- Ca3InO [Pm-3m, cubic], at 4 GPa: MACE-MPA-0 (machine-learned potential) V/N 22 Å3/atom
- ordered Cs0.5Rb0.5InI3 [Cm, monoclinic]: HSE06 calculated Eg 3.1 eV
- Al2In3NP4 [Imm2, orthorhombic]: r²SCAN a-axis lattice constant 3.928 Å, cell length b 19.55 Å, unit cell dimension c 5.453 Å, crystallographic density Dx 4.255 g cm⁻³, average nearest-neighbor distance 2.255 Å
- scheelite-type strontium tungsten oxide, -1.5% uniaxial strain along [110]: HSE06 calculated Eg 6.1 eV
- bismuth trisulfide (Bi2S3) [P21/m, monoclinic]: revTPSS calculated Eg 1.3 eV; vs expt.: Bi2S3 (Pnma): band gap = 1.3 eV (298 K)
- Ag2AlBSe3Te [P1, triclinic]: PBEsol V/N 22 Å3/atom
- ordered Mg0.75Zn0.25O [Pmm2, orthorhombic], at 16 GPa: r²SCAN isotropic average of the lattice thermal conductivity tensor at room temperature 42.80 W/mK, κl,avg (300 K, no isotope scattering) 45.01 W/mK
- LuMoO4Br [P-1], +0.8% uniaxial strain along [001]: r2SCAN+SOC calculated minimum direct band gap 2.654 eV
- Ba2Sb2Sr [P-3m1, trigonal]: vdW-DF2 (remark: doubtful) effective mass of electrons 0.17 m_e
- ordered Lu2S2Te0.5Se0.5 [C2/m, monoclinic]: PBEsol ΔHf -1.9 eV atom⁻¹
- CaIr2O6 [P-31m, trigonal], on the lattice of BaIr2O6: LDA magnetic moment per atom 0.2 μB/atom
- Ti2SiGeO8 [I-4m2], on the lattice of Sn2SiGeO8: r²SCAN average nearest-neighbor distance 1.768 Å, mean first-shell distance ⟨R⟩ for the Ti site 2.119 Å
- IrPt3Rh4 [R-3m]: PBEsol near-Fermi-level density of states (DOS, window half-width ≈ 0.4 eV) 1.456 states/eV per atom, G_VRH 142.7 GPa, Young's modulus E in the Hill approximation 370.4 GPa, second-order elastic constant C11 509.3 GPa, second-order elastic constant C12 217.6 GPa, second-order elastic constant C13 190.3 GPa
- B2AsP [Cm]: r²SCAN average high-frequency dielectric constant 8.954, orientationally averaged refractive index in the long-wavelength limit 2.992
- Au2F5Sc [Immm, orthorhombic], at 6 GPa: HSE06 a-axis lattice constant 4.003 Å, cell length b 5.591 Å, unit cell dimension c 9.993 Å, crystallographic density Dx 7.928 g cm⁻³, average nearest-neighbor distance 2.104 Å, mean bond length between the Au site and its 9 nearest neighbours 2.664 Å
- Mg2In2S2Se3 [P-3m1]: rVV10 lowest optical-branch frequency at the BZ center (negative for an imaginary mode) 22.92 cm-1
- Cd3MgSe6Zn2 [P1, triclinic]: r²SCAN crystallographic density Dx 5.097 g cm⁻³, average nearest-neighbor distance 2.515 Å, a-axis lattice constant 7.252 Å, cell length b 7.273 Å, unit cell dimension c 7.290 Å, Mg–neighbour distance averaged over the 4 closest atoms 2.577 Å
- ordered Sc3Cu2Al0.5In0.5 [I4/mmm, tetragonal]: HSE06 V/N 19 Å3/atom
- SSeZr [R-3m, rhombohedral]: rev-vdW-DF2 V/N 24 Å3/atom
- Ag4O3 [I41/amd, tetragonal]: r²SCAN V/N 16 Å3/atom
- Cd5Mg2Se7 [R3m, rhombohedral]: HISS calculated Eg 2.2 eV
- CrGaO8V2 [C2/m, monoclinic]: rVV10 largest atomic spin magnetic moment 2.695 μB
- PbRh2Sn3 [Fmm2, orthorhombic]: r²SCAN V/N 20 Å3/atom
- ordered In0.5Al0.5Sb [P-4m2, tetragonal], +2% biaxial strain in the (001) plane: LDA calculated Eg 0.2 eV